Simulation summary

Formula & Case & Theory & CBM depth below vacuum [eV] \\
\hline
ordered W$_{0.5}$Mo$_{0.5}$Se$_{2}$ & nanosheet, uniaxially strained in-plane by +2.4%, normal to a shortest lattice vector & PBEsol & 3.8 \\
ordered In$_{0.5}$Ga$_{0.5}$S$_{0.5}$Se$_{0.5}$ & nanosheet & HSE06@PBE & 4.2 \\
B1 Sb1 & nanosheet & PBEsol & 4.2 \\
Ge1 Te1 & nanosheet & rev-vdW-DF2 & 3.6 \\